Computed values

crystal  functional  remark  result
P63/mmc Co(10-10) on Fm-3m LiF(100)  r²SCAN+rVV10  -  shortest distance across 2.37 Å; interface dipole 1.32 eV
Ti3Al(10-10) on a MgO(100) substrate  r²SCAN+rVV10  this method failed a lab check: work of separation  work of separation 1.79 J/m²
SnO2(101) on a La4Ti3O12(0001) substrate  r²SCAN+rVV10  -  work of separation 1.37 J/m²; shortest distance across 2.14 Å; interface dipole 2.40 eV
Ta5N6(0001)/tetragonal GeO2(101)  r²SCAN+rVV10 with HSE06 band edges  this method failed a lab check: a barrier's change between two metals on one substrate  electron barrier 1.08 eV; hole barrier 2.67 eV
SbTa on top of Al2O3  r²SCAN with HSE06 band edges  a learned potential made the glass; doubtful  hole barrier 3.67 eV
NiB(110)/WO3(001)  r²SCAN+rVV10 with HSE06 band edges  this method failed a lab check: a barrier's change between two metals on one substrate  electron barrier -0.849 eV; hole barrier 2.51 eV
hexagonal GaN(11-20)/SeO2(100) heterojunction  r²SCAN+rVV10 with HSE06 band edges  -  valence offset (film less substrate) 2.45 eV; conduction offset (film less substrate) 0.627 eV
RbIO3(11-20)/CdCN2(01-12) heterojunction  r²SCAN+rVV10 with HSE06 band edges  -  valence offset (film less substrate) -1.37 eV; conduction offset (film less substrate) -1.38 eV